{"compound": "tetragonal NiRuSi4", "space_group": "#123", "method": "r²SCAN", "remark": "doubtful: it includes the strain energy of another functional's geometry", "formation energy referenced to the Fm-3m phases of NiSi2 and RuSi2 [meV per atom]": -62.57}
{"compound": "cubic NiRu3Si8", "space_group": "#221", "method": "GGA-PBEsol", "remark": "doubtful: the cell and its end members may not have kept one structure", "formation energy referenced to the Fm-3m phases of NiSi2 and RuSi2 [meV per atom]": -40.95}